DFT results

amorphous indium gallium oxide with an atomic In:Ga ratio of 2:1, In atom (bonded to 6 O; to 5 O without the defect; 3.66 Å from the defect) at an O vacancy (charge +2; the missing O was bonded to 3 In and 1 Ga; nearest metals In at 2.3 Å, Ga at 2.4 Å, In at 2.5 Å, In at 3.2 Å and Ga at 3.5 Å) / LAK on r²SCAN geometries (remark: such values missed their lab check, which had only other elements; a learned potential made the glass) / quadrupole coupling C_Q of ¹¹⁵In 171 MHz